We ran r2SCAN+D3(BJ)-ATM on BiLaO4(001) surface (#15) (10.3 Å film) and found that its EA is 4.8 eV.
When RhCaSb2(100) surface (#129) (6.5 Å film) is calculated with r2SCAN meta-GGA, the vacuum work function is 4.2 eV.
When the (11-20) surface of LaAuSn (P63mc) (9.5 Å film) is calculated with HSE03, the vacuum work function is 3.4 eV.
When Mo substituting for Bi (site 1 of 2) in monoclinic BaBiO3 (C2/m) (1 in 6) is calculated with r2SCAN meta-GGA (remark: doubtful: it includes the strain energy of another functional's geometry), the substitution energy is -4.6 eV.
We ran DFT-LDA on aluminum at the germanium position (Al_Ge) (site 1 of 2) in ordered Zr0.5Ti0.5GeO4 (#3) (1 in 4) (remark: doubtful: it includes the strain energy of another functional's geometry) and found that its substitution energy is -1.5 eV.
We ran r2SCAN meta-GGA on SnAg2SSe2(010) surface (#36) (3.6 Å film) and found that its ionisation energy is 5.4 eV.
We ran optPBE-vdW on the (0001) surface of Sc2Te3 (R-3c) (6.6 Å film) and found that its EA is 4.4 eV.
When the (11-20) surface of Nb2WMoC4 (P3m1) (4.4 Å film) is calculated with DFT (PBEsol), the vacuum work function is 4.1 eV.
When Fe (iron) (#225) is calculated with r2SCAN meta-GGA (remark: doubtful), the total spin moment m_s of the cell is 70.57 Bohr magnetons.
We ran WC on Rh4WMg3(100) surface (#139) (6.5 Å film) and found that its computed VBM–CBM gap is 0.0 eV.
We ran optB88-vdW on Pd26Nb9Ge (#139) and found that its density of states within about 0.4 eV of the Fermi energy is 0.520 states/eV per atom.
When NiCoMo2Ti4 (#139) is calculated with r2SCAN meta-GGA, the density of states within about 0.4 eV of the Fermi energy is 0.892 states/eV per atom and the Ti2MoNi–Ti2MoCo mixing energy (P4/mmm endmembers as reference) is 26.19 meV per atom.
We ran r2SCAN meta-GGA on a (001)-oriented film of InI2 (indium diiodide) (about 11 Å thick) and found that its EA is 4.0 eV.
We ran r2SCAN+SOC on palladium at the gold position (Pd_Au) in Sn3AuBa (#107) (1 in 5) (remark: doubtful: it includes the strain energy of another functional's geometry) and found that its substitution energy is -0.7 eV.
We ran DFT (PBEsol) on a neutral gold vacancy (V_Au) (site 2 of 3) in AlAu5Pd6 (#71) (24-atom cell, from the pure elements) (remark: doubtful: it relaxed to a cell whose proportions differ from the given one's by over 8%) and found that its E_form is 1.7 eV.
We ran r2SCAN meta-GGA on AgCaSr (#2) and found that its density of states within about 0.4 eV of the Fermi energy is 0.772 states/eV per atom.